First-principles data

When Ca2AgGaTe4 [I-42m] is calculated with r2SCAN, the calculated density is 4.269 g/cm^3, the average distance from each atom to its closest neighbor is 2.775 Å, the lattice constant a is 6.637 Å, the c lattice constant is 13.56 Å and the average Ca-site bond length (4 nearest neighbors) is 3.046 Å. We ran r2SCAN+D3(BJ) on monoclinic ordered AuBr1.5Cl0.5 [#6] (external pressure of 4 GPa) and found that its calculated density is 8.047 g/cm^3, its average distance from each atom to its closest neighbor is 2.516 Å, its shortest Br–X distance (X in the first shell) is 2.541 Å, its distance from bromine to the furthest atom in its first coordination sphere is 2.555 Å and its (V − V0)/V0 is -17.86 %. When monoclinic Ni2Cu3Al2 intermetallic [#12] is calculated with r2SCAN, the calculated density is 7.331 g/cm^3, the average distance from each atom to its closest neighbor is 2.481 Å, the lattice constant a is 8.315 Å, the cell parameter along the b axis is 3.373 Å, the c lattice constant is 5.897 Å and the β angle of the conventional unit cell is 97.40 deg. We ran HSE06 on rhombohedral lanthanum indium selenide (LaInSe2) [#160] and found that its calculated density is 5.272 g/cm^3, its average distance from each atom to its closest neighbor is 3.069 Å, its lattice constant a is 4.384 Å, its c lattice constant is 23.37 Å and its average La-site bond length (6 nearest neighbors) is 3.022 Å. We ran r2SCAN on monoclinic calcium tin lead selenide (Ca3Sn2PbSe6) [#12] and found that its calculated density is 5.284 g/cm^3, its average distance from each atom to its closest neighbor is 2.987 Å, its lattice constant a is 13.45 Å, its cell parameter along the b axis is 6.009 Å, its c lattice constant is 8.512 Å and its β angle of the conventional unit cell is 108.4 deg. We ran r2SCAN on TaAuAl [P63/mmc] and found that its calculated density is 13.55 g/cm^3, its average distance from each atom to its closest neighbor is 2.678 Å, its lattice constant a is 4.437 Å, its c lattice constant is 5.818 Å and its average Ta-site bond length (14 nearest neighbors) is 2.941 Å. When tetragonal ordered Zn0.2Mg0.8Se0.4Te0.6 [#119] is calculated with r2SCAN, the calculated density is 3.943 g/cm^3, the average distance from each atom to its closest neighbor is 2.638 Å, the lattice constant a is 4.378 Å and the average Mg-site bond length (4 nearest neighbors) is 2.687 Å. When orthorhombic tin cadmium selenide (SnCdSe2) [#59] is calculated with r2SCAN+rVV10, the calculated density is 5.666 g/cm^3, the average distance from each atom to its closest neighbor is 2.693 Å, the lattice constant a is 4.325 Å, the cell parameter along the b axis is 4.355 Å, the c lattice constant is 12.11 Å and the average Cd-site bond length (4 nearest neighbors) is 2.711 Å.